First-principles data

Formula	Symmetry	Case	Method	Remark	Result
ScPt5In2	I4/mmm	-	PET-OMat-S (machine-learned potential)	-	bulk modulus 168 GPa
monoclinic BiSbSe$_{3}$	C2/m, No. 12	-	MACE-MPA-0 (machine-learned potential)	doubtful: it includes the strain energy of another functional's geometry	formation energy -0.3 eV/atom
La3FeSn	P4mm	-	PET-OMat-S (machine-learned potential)	-	formation energy -0.4 eV/atom
rhombohedral ordered Ba$_{0.5}$Ca$_{1.5}$Rh$_{3}$Cu	R3m, No. 160	-	HSE06 hybrid DFT	-	formation energy -0.3 eV/atom
tetragonal BaGe$_{2}$Mn$_{2}$	I4/mmm, No. 139	↑↓↑↓ spin stacking of (110) planes	DFT (PBEsol)	-	magnetic moment 0.0 μB/atom
Sc<sub>2</sub>Rh<sub>4</sub>Cu<sub>2</sub>B	I4/mmm, No. 139	-	MACE-MPA-0 (machine-learned potential)	without LO-TO splitting	highest zone-center phonon 553 cm-1
rhombohedral ordered Rb$_{1.5}$KLi$_{0.5}$P	R$\bar{3}$m, No. 166	-	WC	doubtful: it includes the strain energy of another functional's geometry	formation energy -0.4 eV/atom
Cr3NiP4	Cm	-	r2SCAN meta-GGA	-	density of states within about 0.4 eV of the Fermi level 0.483 states/eV per atom; spin polarisation near the Fermi level -12.99 %; largest spin moment on one atom 1.862 μB
rhombohedral zirconium diselenide	R3m, No. 160	-	DFT-LDA	-	density of states within about 0.2 eV of the Fermi level 0.586 states/eV per atom; mean Fermi velocity 1.563 10⁵ m/s
orthorhombic Cu$_{2}$MgTe$_{4}$Ti	Fmm2, No. 42	-	DFT (PBEsol)	-	calculated band gap 0.5 eV
trigonal SeSn$_{3}$Te$_{2}$	P$\bar{3}$m1, No. 164	ordered P$\bar{3}$m1 structure with 17% unlike-atom pairs	PET-OMat-S (machine-learned potential)	-	formation energy -0.3 eV/atom
Ga3Al2P4As	R3m	-	AM05	-	electron effective mass 0.36 m_e
Ba2SrY3Ag3Sn3	Imm2	-	HSE12	-	volume 30 Å³/atom
cubic vanadium	Im$\bar{3}$m, No. 229	-	TM	-	density of states within about 0.2 eV of the Fermi level 1.787 states/eV per atom; mean Fermi velocity 3.905 10⁵ m/s
triclinic C$_{10}$H$_{6}$O$_{2}$	P$\bar{1}$, No. 2	-	rVV10	-	electron effective mass 1.98 m_e
tetragonal AlNbPd$_{2}$	P4/mmm, No. 123	-	AM05	-	volume 15 Å³/atom